Calculated properties

Compound  Space group  System  Functional  Remark  Result
MgSiO3 (amorphous)  -  reaction Si-O + H2O → Si-OH + H-O of one molecule with one Si-O bond, one typical scissile bond of 1.61 Å, first coordination shell of the attacked Si: 4 O, of the leaving O: 1 Si, 3 Mg at 82°, 99° and 113° from the bond  r2SCAN+rVV10  not checked against measurements; a learned potential made the glass; other bonds change too; the search is unsure in glasses with a metal  energy of the molecule beside the bond before it reacts (relative to the free gas and the empty glass) 0.03 eV
fragmentation of gaseous VI4⁺ to VI3⁺ and a neutral I atom  -  -  ωB97M-V//ωB97X-D3(BJ)  not checked against measurements; includes a large, rough spin-orbit shift; unsure, as CCSD(T) disagrees; the double hybrid and the other functionals disagree  dissociation energy at 0 K 1.61 eV
reaction Ru(CH3C(O)CC(CH3)O)(acac)2* → Ru(acac)2* + CH3C(O)CC(CH3)O* on Al-terminated RuAl(100)  -  acac: acetylacetonate  rev-vdW-DF2  this method missed its lab check; close to its periodic image, so may depend on the cell's size  activation barrier from the adsorbed reactant 0.92 eV
GaTi2N MAX phase  -  relaxed using the r2SCAN functional  r2SCAN  -  mean Fermi velocity 4.44 ×10⁵ m/s
La-Al compound La3Al  Pm-3m, #221  relaxed using the r2SCAN functional  r2SCAN + spin-orbit coupling + Boltzmann transport with a constant mean free path  the same calculation in r2SCAN missed its lab check; the lattice has imaginary phonons at 295 K in one or more functionals  apparent carrier density from the size of the mean Hall coefficient at 295 K 5.62 ×10²² cm⁻³; Hall mobility at 295 K per nm of mean free path 0.940 cm²/(V s)
OH-terminated α-cristobalite SiO2(101), 4.9 single SiOH/nm²  -  reaction O-HfBr3* + H → O-HfBr2* + HBr (ligand's removal by a hydrogen atom; following O-H* + HfBr4 → O-HfBr3* + HBr; the grafted Hf is bonded to one O and one OH of the surface), lateral cell area of 1.63 nm²  RPBE//r2SCAN+rVV10  not checked against measurements; a lower path may exist  activation barrier (from the adsorbed state) 0.49 eV; transition-state energy (relative to the separated reactants) 0.55 eV; reverse barrier (from the adsorbed products) 0.21 eV; overall barrier (largest rise from any state to a later one, desorption included) 0.55 eV
OH-terminated α-Al2O3(0001) with a bridging OH density of 15.3 nm⁻²  -  ordered monolayer of the silanetriol C18H40O3Si (O-H* + R-Si(OH)3 → O-Si(OH)2R* + H2O, R = octadecyl), coverage 5.11 molecules nm⁻², 1 per surface cell  optB88-vdW on rev-vdW-DF2 geometries  not checked against measurements; the silanes aren't cross-linked  reaction energy per molecule (from the uncoated surface and the gas, negative if favourable) -2.02 eV
MoSi2 (molybdenum disilicide)  I4/mmm, #139  molybdenum-site antimony  PBEsol  not checked against measurements; may not be converged with the cell's size  formation energy relative to that of Sb's most stable site (extreme Mo-rich limit, where a native defect costs no energy) 8.46 eV; formation energy relative to that of Sb's most stable site (extreme Si-rich limit, where a native defect costs no energy) 0.00 eV; formation energy relative to that of Sb's most stable site (chemical potentials midway between their two extremes) 4.15 eV
corundum-type gallium oxide  -  silicon at an interstitial site  r2SCAN with HSE06 band edges  a lower state may be missing; an unsure finite-size correction  zero phonon line (hole capture at charge +2) 3.47 eV; relaxation energy (hole capture at charge +2) 1.55 eV; mean phonon energy (hole capture at charge +2) 70 meV; lower bound on the Huang Rhys factor (hole capture at charge +2) 22.1; classical barrier to nonradiative capture (hole capture at charge +2) 0.59 eV; emission width at 300 K (hole capture at charge +2) 0.83 eV
clean amorphous HfO2 surface  -  reaction Hf(acnac)* + Hacnac(g) → Hf(acnac)2* + H* (on O) (acnac = 4-iminopent-2-en-2-olate) at a top Hf atom (originally bonded to 5 O), A = 1.19 nm² per surface cell  ωB97M-V//r2SCAN+rVV10  not checked against measurements; a state may be metastable; one patch of a glass that a learned potential made  reaction energy of the ligand's uptake -1.11 eV
Br2-induced oxidation in water of the Ge–Te linkage in a GeH2(OH)–TeGeH3 cluster representing GeTe  -  stepwise oxidation mechanism, 3 additional explicit waters, etchant concentration 1 mol/L  ωB97M-V/SMD//B3LYP-D4  this method missed its lab check; the vibrations don't confirm a saddle  Gibbs energy of the second transition state relative to the separated reactants (Ge-O forms, Ge-Te breaks and Br-Br breaks, 25 °C) -41.5 kJ/mol
amorphous In-Zn oxide (In:Zn = 1:3)  -  54 Zn atoms, defect-free, quenched sample 1  HSE06 on r2SCAN geometries  such values missed their lab check; a learned potential made the glass  mean size of the quadrupole coupling C_Q of ⁶⁷Zn (over all) 21.3 MHz; mean size of the quadrupole coupling C_Q of ⁶⁷Zn (over the 48 bonded to 4 O) 21.4 MHz; mean size of the quadrupole coupling C_Q of ⁶⁷Zn (over the 5 bonded to 5 O) 13.6 MHz
ZnO (zinc oxide)  -  lithium at an interstitial site paired with oxygen-site nitrogen, q = 0  r2SCAN  such values missed their lab check, which had only other elements  initial-state Zn 2p binding-energy shift from the perfect crystal (mean over 3 atoms 2.0 Å from the defect's centre) 0.09 eV; initial-state Zn 2p binding-energy shift from the perfect crystal (one atom 2.9 Å from the defect's centre) -0.18 eV; initial-state Zn 2p binding-energy shift from the perfect crystal (mean over 3 atoms 3.1 Å from the defect's centre) 0.37 eV; initial-state Zn 2p binding-energy shift from the perfect crystal (one atom 3.7 Å from the defect's centre) -0.03 eV
dissociative attachment process e + SnCl2(NH2)2 → Cl⁻ + SnCl(NH2)2 in the gas phase  -  -  B2GP-PLYP-D3(BJ)//ωB97X-D3(BJ)  not checked against measurements  thermochemical threshold energy at 0 K 0.22 eV
D88 Zr5Si3  -  relaxed using the r2SCAN functional  r2SCAN  -  product ρλ of resistivity and mean free path (constant mean free path, along a) 32.3 ×10⁻¹⁶ Ω m²; product ρλ of resistivity and mean free path (constant mean free path, along c) 18.7 ×10⁻¹⁶ Ω m²; product ρλ of resistivity and mean free path (constant mean free path, from the conductivity's mean over directions) 26.0 ×10⁻¹⁶ Ω m²
bare tetragonal SrTiO3(001), SrO-ended  -  etch step CF4(g) → CF3 (on 1 O and 1 Sr) + F (on 4 Sr and 1 Ti) (CF4 breaking its C-F bond), 1.21 nm² cell  r2SCAN+rVV10  -  zero-point correction to the activation barrier (from the adsorbed state) -0.08 eV; zero-point correction to the transition-state energy (relative to the separated reactants) -0.07 eV; zero-point correction to the adsorption energy before reaction 0.02 eV; zero-point correction to the reaction energy (from the separated reactants to the product) -0.01 eV